Simulation summary

Sr2FeAlO6 (space group P4/mmm) was studied in r²SCAN+U, where its energy gain ΔE of the lowest spin order identified, collinear or noncollinear, vs. the candidate's own order equals 0.0 meV per magnetic atom, its energy gain of noncollinear order at fixed geometry equals 0.0 meV per magnetic atom, its noncollinear (NCL) energy gain ΔE vs. the lowest collinear (CL) state equals 0.0 meV per magnetic atom, its energy lowering from the most stable planar or collinear to a non-coplanar spin structure equals 0.0 meV per magnetic atom, its energy gain of the most stable spin configuration, collinear or otherwise, over ferromagnetic alignment equals 0.0 meV per magnetic atom and its magnetization allowing for noncollinear spins equals 0.44 T.
Within r²SCAN+U, inverse spinel NiFe2O4 (space group Imma) is found to have an energy gain ΔE of the lowest spin order identified, collinear or noncollinear, vs. the candidate's own order of 0.0 meV per magnetic atom, an energy gain of noncollinear order at fixed geometry of 0.0 meV per magnetic atom, a noncollinear (NCL) energy gain ΔE vs. the lowest collinear (CL) state of 0.0 meV per magnetic atom, an energy lowering from the most stable planar or collinear to a non-coplanar spin structure of 0.0 meV per magnetic atom, an energy gain of the most stable spin configuration, collinear or otherwise, over ferromagnetic alignment of 207 meV per magnetic atom and a magnetization allowing for noncollinear spins of 0.32 T.
Within r2SCAN, holmium orthoferrite (FeHoO3) is found to have an energy gain ΔE of the lowest spin order identified, collinear or noncollinear, vs. the candidate's own order of 0.0 meV per magnetic atom, an energy gain of noncollinear order at fixed geometry of 0.0 meV per magnetic atom, a noncollinear (NCL) energy gain ΔE vs. the lowest collinear (CL) state of 0.0 meV per magnetic atom, an energy lowering from the most stable planar or collinear to a non-coplanar spin structure of 0.0 meV per magnetic atom and an energy gain of the most stable spin configuration, collinear or otherwise, over ferromagnetic alignment of 280.1 meV per magnetic atom.
FeTaTe3 (space group P21/m) was studied in r²SCAN+rVV10, where its energy gain ΔE of the lowest spin order identified, collinear or noncollinear, vs. the candidate's own order equals 4.4 meV per magnetic atom, its energy gain of noncollinear order at fixed geometry equals 0.0 meV per magnetic atom, its noncollinear (NCL) energy gain ΔE vs. the lowest collinear (CL) state equals 4.4 meV per magnetic atom and its energy gain of the most stable spin configuration, collinear or otherwise, over ferromagnetic alignment equals 96 meV per magnetic atom.
FeMgGe2O6 (space group C2/c, No. 15) was studied in r²SCAN+U, where its energy gain ΔE of the lowest spin order identified, collinear or noncollinear, vs. the candidate's own order equals 0.0 meV per magnetic atom, its energy gain of noncollinear order at fixed geometry equals 0.0 meV per magnetic atom, its noncollinear (NCL) energy gain ΔE vs. the lowest collinear (CL) state equals 0.0 meV per magnetic atom, its energy lowering from the most stable planar or collinear to a non-coplanar spin structure equals 0.0 meV per magnetic atom, its energy gain of the most stable spin configuration, collinear or otherwise, over ferromagnetic alignment equals 2 meV per magnetic atom and its magnetization allowing for noncollinear spins equals 0.00 T.
CrHoO3 (space group Pnma, No. 62) was studied in r2SCAN, where its energy gain ΔE of the lowest spin order identified, collinear or noncollinear, vs. the candidate's own order equals 0.0 meV per magnetic atom, its energy gain of noncollinear order at fixed geometry equals 0.0 meV per magnetic atom, its noncollinear (NCL) energy gain ΔE vs. the lowest collinear (CL) state equals 0.0 meV per magnetic atom, its energy lowering from the most stable planar or collinear to a non-coplanar spin structure equals 0.0 meV per magnetic atom and its energy gain of the most stable spin configuration, collinear or otherwise, over ferromagnetic alignment equals 32.2 meV per magnetic atom.